Q: What does HSE06 give for F_{O} in baddeleyite-type hafnium oxide (O site type: 3 × Hf at mean 2.08 Å, spin polarization 1 μB at q = 0 and 0 μB at q = -1) (remark: from an extrapolated curve; such values missed their lab check)?
A: The Franck–Condon shift d_FC in charge state -1, from the geometry of charge state 0 is 0.57 eV and the S_HR in charge state -1, from the geometry of charge state 0 is 14.

Q: What does HSE06-D3(BJ)//r2SCAN+rVV10 give for the reaction O-HfCl2(OH)* + H2O → O-HfCl(OH)2* + HCl (co-reactant's ligand exchange; following O-H* + HfCl4 → O-HfCl3* + HCl and then O-HfCl3* + H2O → O-HfCl2(OH)* + HCl; the grafted Hf is bonded to one O and one OH of the surface) on alpha-cristobalite SiO₂ (101) surface, single silanol coverage 4.9 /nm² (1.63 nm² supercell) (remark: not checked against measurements)?
A: The binding energy before reaction (negative if bound) is -0.84 eV, the overall reaction energy, from separated reactants to separated products is 0.36 eV, the energy change from separated reactants to products still adsorbed on the surface is 0.02 eV and the desorption energy E_des (gaseous product) is 0.34 eV.

Q: What does r2SCAN give for an added Mo atom in a-Si₄O₅N₂ (energetically preferred site of each cell, arithmetic mean over cells) (remark: not checked against measurements; a learned potential made the glass)?
A: The (+1/+2) CTL above the VBM is 1.27 eV and the (0/+1) CTL above the VBM is 1.69 eV.

Q: What does r2SCAN give for a Zn atom (bonded to 4 O and 1 H; to 4 O without the defect; 1.96 Å from the defect) at interstitial H (charge -1; as H on metal; nearest metals Ga at 1.6 Å, Zn at 2.0 Å, In at 2.7 Å, Zn at 3.0 Å and Zn at 3.3 Å) in amorphous oxide with a metal composition of In:Ga:Zn = 4:2:3 (remark: not checked against measurements; a learned potential made the glass; usually not the lowest form at this charge; without the cell's charged background, about 0.2 eV higher per unit of positive charge; with the core hole its sign may differ)?
A: The initial-state zinc 1s core-electron binding energy minus its mean value in the film without defects is 0.37 eV and the Zn 1s binding energy shift in the initial-state approximation, relative to the same atom without the defect is -0.29 eV.

Task: estimate the a collision-limit estimate on ωB97M-V//PBE0-D3(BJ) result for the gas-phase reaction Ru(mmp)2 → Ru(mmp) + mmp (mmp: 1-methoxy-2-methyl-2-propoxo) (remark: not checked against measurements).
Answer: log10 of an upper bound on the high-pressure rate constant in s⁻¹ at 200 °C -26.7, log10 of an upper bound on the high-pressure rate constant in s⁻¹ at 300 °C -18.2 and log10 of an upper bound on the high-pressure rate constant in s⁻¹ at 400 °C -12.2

Q: What does HSE06 give for a Si atom (bonded to 1 O at 1.61 Å and 3 N at 1.69 to 1.72 Å; at the interface) in a stack of Si₃N₄ capped with SiO₂ (remark: one small model of the interface)?
A: The ground-state intrinsic atomic orbital charge q_IAO of Si is 1.57 e.

Task: estimate the r2SCAN+rVV10//rev-vdW-DF2 result for BCl₃* → BCl₂* + Cl* on Ru(0001) (remark: the same calculation in rev-vdW-DF2 missed its lab check).
Answer: forward activation barrier from the adsorbed reactant 0.02 eV and E_TS relative to the gas-phase reactant -2.01 eV

Task: estimate the r2SCAN+rVV10 result for the ligand transfer F* + SiHCl(CH3)2 → Cl* + SiHF(CH3)2, which hands Cl to a top Zr atom (originally bonded to 5 F and 3 O) on fluorinated m-ZrO₂(-111), F areal density 18.0 × 10¹⁴ cm⁻² (1.33 nm² supercell) (remark: the starting site has a lower form; the surface is metastable, as it has a lower form).
Answer: Bader charge of the reacting Zr atom at the transition state 2.75 e, Bader charge of the reacting F atom at the transition state -0.83 e, Bader charge of the reacting Si atom at the transition state 2.86 e and Bader charge of the reacting Cl atom at the transition state -0.64 e

Q: What does r2SCAN give for Mn at the fcc Cu Σ5 (310)[001] symmetric tilt GB (one solute per 0.81 nm² of boundary area) (remark: this method missed its lab check)?
A: The segregation energy at the most stable site, relative to a substitutional site in bulk Cu (negative = favorable segregation) is -0.56 eV.

Task: estimate the r2SCAN+rVV10 result for the etch step (*Si)3Si• + CHF3(g) → (*Si)3SiF + CHF2(g) (the dangling bond taking F from CHF3) on Si(111) with a full layer of F, one on each top Si atom (1.15 nm² supercell).
Answer: Si-F separation at the saddle point (bond formed in the reaction) 1.92 angstrom, r(F-C) at the TS, bond broken 1.74 angstrom and lower bound on the magnitude of the transition-state imaginary frequency 603 cm-1

Task: estimate the PBEsol ΔSCF on r2SCAN+rVV10 geometries result for a Br atom (bonded to Al of the surface) of reacted HBr (split into Br (on Al) and H (on O)) on bare α-Al₂O₃ (0001) substrate (coverage 0.73 × 10¹⁴ cm⁻²) (remark: not checked against measurements; other products may be lower).
Answer: Br 3d5/2 core-electron binding energy shift (ΔCEBE) relative to Br bound to H in an isolated HBr molecule -3.38 eV

Task: estimate the r2SCAN result for wurtzite Al0.67Sc0.33N with Ca on 2.08% of the cation sites and O on 2.08% of the anion sites (stress-free, one quasi-random Al31Sc16CaN47O cell) (remark: not checked against measurements).
Answer: unit-cell dimension a 3.280 angstrom and c-axis length 5.008 angstrom

Q: What does transition-state theory on r2SCAN on r2SCAN+rVV10 geometries give for one triplet O2 molecule in a-SiOC (9 at.% C, H-free, Si₄₂C₁₀O₆₄ supercell) (remark: not checked against measurements; the glass is a bond-switching model; the search can miss sites where the gas takes an electron or reacts; uncertain by an order of magnitude or more; a real film may be far more permeable; in some cells the barrier is only a lower bound for its path)?
A: The log10 P (P in mol m⁻¹ s⁻¹ Pa⁻¹, dilute gas, 25 °C, median of 5 cells) is -25.0, the log10 P (P in mol m⁻¹ s⁻¹ Pa⁻¹, dilute gas, 200 °C, median of 5 cells) is -21.3, the log10 P (P in mol m⁻¹ s⁻¹ Pa⁻¹, dilute gas, 400 °C, median of 5 cells) is -19.4 and the log10 P (P in mol m⁻¹ s⁻¹ Pa⁻¹, dilute gas, 900 °C, median of 5 cells) is -17.3.

Q: What does DD-r2SCAN give for Nᵢ in monoclinic IGZO [#10] (ordered cation distribution, stable (not metastable) configuration for each charge state) (remark: the supercell may bias an open shell's anisotropy; not checked against measurements)?
A: The rate of change of the formation energy with equibiaxial tensile strain in (001), charge +2, Fermi level at the top of the valence band is 36 meV/% and the dE_f/dε (uniaxial stress ∥ [100], tensile ε > 0, q = +2, E_F = E_VBM) is -85 meV/%.

Q: What does r2SCAN give for an O atom (neighbours Ga at 1.80 Å (which has 3 O), Zn at 1.98 Å (4 O), In at 2.12 Å (5 O); 2.98 Å from the defect) at an O vacancy (charge +1; the missing O was bonded to 1 In, 1 Ga and 2 Zn; nearest metals Ga at 2.0 Å, Zn at 2.1 Å, Zn at 2.3 Å, In at 2.6 Å and Ga at 3.3 Å) in amorphous oxide with a metal composition of In:Ga:Zn = 3:1:2 (remark: a learned potential made the glass; this form is never the stable one in HSE06)?
A: The atomic s spin population ρ_s in the PAW sphere is 0.006 electrons and the α minus β p-electron population in the atom's PAW sphere is 0.083 electrons.

Q: What does r2SCAN+rVV10 give for tetragonal (P42/nmc) Hf₀.₅Zr₀.₅O₂:Sr with Sr at a cation-site fraction of 3.12% and compensating V_O at an O-site fraction of 1.56% (epitaxially strained to the (111) plane of the polar phase at +3% biaxial strain, in its own lowest-energy orientation, single Zr₁₆Hf₁₅SrO₆₃ SQS) (remark: the tetragonal cell is distorted, and is tetragonal only on average)?
A: The mean Z* of Sr is 2.59 e, the mean Z* of Hf is 5.15 e, the mean Z* of Zr is 5.28 e and the mean Z* of O is -2.61 e.

Task: estimate the r2SCAN-D4//ωB97X-D3(BJ) result for the gas-phase ion-pair formation e⁻ + CuI → Cu⁺ + I⁻ + e⁻ (remark: not checked against measurements).
Answer: thermochemical reaction threshold ΔE(0 K) 8.11 eV

Q: What does transition-state theory on optB88-vdW//r2SCAN+rVV10 give for the reaction Ru(PhEt)(Et-chd·H)* + H2 → Ru(Et-chd·H)(H2)* + PhEt (with the co-reactant's H-H bond parted) on amorphous TiO₂ (4.1 OH/nm²) after the reaction O-H* + Ru(PhEt)(Et-chd) → O-Ru(PhEt)(Et-chd·H)* (in-plane cell area 1.46 nm², pressure of the gas 10 Pa) (remark: not checked against measurements; a lower path may exist; from a constrained structure, not a true saddle; one patch of a glass that a learned potential made; the precursor's own reaction is doubtful; with estimated vibrations)?
A: The log10 of the net rate per site in s⁻¹ at 150 °C, ignoring competing reactions is -5.1, the log10 of the net rate per site in s⁻¹ at 250 °C, ignoring competing reactions is -2.5, the log10 of the net rate per site in s⁻¹ at 350 °C, ignoring competing reactions is -0.9 and the log10 of the net rate per site in s⁻¹ at 450 °C, ignoring competing reactions is 0.1.

Q: What does HSE06 on r2SCAN+rVV10 geometries give for Y-doped layered hexagonal AlN (16.7% of cation sites, layers held flat) (0% biaxial strain relative to the wurtzite phase's (0001) plane, one Al₄₀Y₈N₄₈ SQS cell) (remark: this method missed its lab check)?
A: The calculated energy band gap (counting any defect levels) is 3.28 eV.

Task: estimate the rev-vdW-DF2 result for the reaction Ir(hfac)* + O* → Ir* + CF3C(O)2CHC(CF3)O* on Ir(211) (hfac: hexafluoroacetylacetonate) (remark: this method puts whole depositions too far uphill).
Answer: reaction energy with each species adsorbed separately 1.03 eV

Task: estimate the PBEsol ΔSCF on r2SCAN+rVV10 geometries result for a Cl atom (in BCl2; bonded to B, and to Mo of the surface) of the adsorbed product of the step BCl3 → BCl2* + Cl* on uncovered (110) face of molybdenum (coverage 0.89 × 10¹⁴ cm⁻²) (remark: not checked against measurements; the product may have lower forms).
Answer: Cl 2p3/2 binding energy shift relative to Cl bonded to B in gas-phase BCl₃ (work function of the adsorbate-free surface added) -2.84 eV

Q: What does HSE06 (relaxed in HSE06) give for the nitrogen-on-oxygen substitutional defect in amorphous indium-gallium-zinc oxide (In:Ga:Zn molar ratio of 1:1:4) (O site originally coordinated by Ga (1.84 Å), two Zn (1.99 and 2.25 Å) and In (2.18 Å)) (remark: a learned potential made the glass; not checked against measurements, and a related check on crystals missed; one site in one model)?
A: The reaction energy ΔE for V_O (charge 0) + ½N₂ → filled site (charge -1) with E_F at the conduction band minimum (negative if favourable) is -0.18 eV and the reaction energy ΔE for V_O (charge +2) + ½N₂ → filled site (charge -1) with E_F at the conduction band minimum (negative if favourable) is -0.61 eV.

Task: estimate the r2SCAN ΔSCF on r2SCAN+rVV10 geometries result for an Al atom (bonded to 4 Ta of the surface) of reacted AlCl3 (split into Al (on Ta) and 3 × Cl (on Ta)) on uncovered (110) face of tantalum (coverage 0.81 × 10¹⁴ cm⁻²) (remark: its lab check passed, but had no case like this; its calibration, in a metal, may not carry over; other products may be lower).
Answer: binding energy of the Al 2p3/2 photoemission line (zero at the Fermi level, calibrated using one measured line) 71.65 eV

Q: What does HSE06 give for cation-codoped polar orthorhombic Hf₀.₅Zr₀.₅O₂ containing Y (12.5% of cation sites) and W (6.25% of cation sites) (stress-free, Hf₁₃Zr₁₃Y₄W₂O₆₄ SQS supercell, one configuration) (remark: not checked against measurements)?
A: The unit-cell dimension a is 5.299 angstrom, the lattice constant b is 5.077 angstrom and the c-axis length is 5.102 angstrom.